{"compound": "TaNbRu6", "space_group": "P4/mmm", "method": "r2SCAN+SOC", "energy of formation [eV/atom]": -0.18}
{"compound": "Zn4SSeTe2", "space_group": "P3m1", "method": "PET-MAD-S 1.6 (machine-learned potential)", "energy of formation [eV/atom]": -0.71}
{"compound": "RbCsCaH4", "space_group": "I4mm", "method": "GGA-PBEsol", "energy of formation [eV/atom]": -0.36}
{"compound": "Nb2CrMn", "space_group": "Fm-3m", "method": "r²SCAN", "remark": "doubtful: the reference from which the result counts may be unsound", "energy of formation [eV/atom]": 0.10}